Simulation summary

Crystal & Symmetry & Case & Method & Remark & Top optical phonon [cm-1] \\
\hline
SnSi$_{2}$Ge$_{3}$ & No. 119 & (001) in-plane biaxial strain of +3% & GFN1-xTB (tight binding) & without LO-TO splitting & 319 \\